With r²SCAN on HSE06 geometries, we obtain for a pair made of cadmium replacing gallium and boron replacing gallium in gallium nitride (GaN) (charge 0, spin 1/2, about C1 symmetry, nucleus: Ga with 4 N at 1.93 to 2.03 Å, 2.03 Å from the atom with the most spin) a ⁶⁹Ga nuclear quadrupole coupling eQV_zz/h of 19.5 MHz and a site spin magnetisation (Voronoi-cell integration) of -0.006 electrons.
With DD-PBE0 on HSE06 geometries, we obtain for osmium replacing gallium in monoclinic gallium oxide (charge +2, spin 3/2, on the Ga site with 6 O at a mean 2.00 Å, about Cs symmetry, nucleus: Ga with 4 O at 1.81 to 1.93 Å, 3.47 Å from the atom with the most spin, mean of 2 alike) a ⁶⁹Ga nuclear quadrupole coupling eQV_zz/h of 29.8 MHz and a site spin magnetisation (Voronoi-cell integration) of 0.003 electrons.